Calculations on Ag2Hg2SiSeS4 (P21) with r²SCAN yield a net magnetic moment of 0.00 μB/atom.
Calculations on Gd4Cr4SiO20 (I41/amd) with r²SCAN yield a formation energy of -2.70 eV/atom.
Calculations on K2La5In2Te6 (R-3m) with r²SCAN+rVV10 yield a shear modulus of 19 GPa and a Young's modulus of 49 GPa.
Calculations on Cs2 Te6 Zn5 (P-4m2) with HSE06 yield a theoretical band gap of 1.72 eV.